| crystal | case | method | remark | result |
|---|---|---|---|---|
| Zn at the Σ5 symmetric tilt grain boundary on the (310) plane with [001] tilt axis in fcc Al | areal solute density 1/1.01 nm⁻² | DFT (r2SCAN) | only its sign was checked against measurements | Rice-Wang change in the work of separation per solute atom (negative if embrittling) (solute at its most stable site on either fracture surface) -0.12 eV; change in the work of separation per area (solute at its most stable site on either fracture surface) -0.02 J/m² |
| the gas-phase dissociation Rh(allyl)(CO)2 → Rh(CO)2 + allyl | - | CCSD(T)//ωB97X-D3(BJ) | not checked against measurements | bond dissociation energy at 0 K 3.49 eV |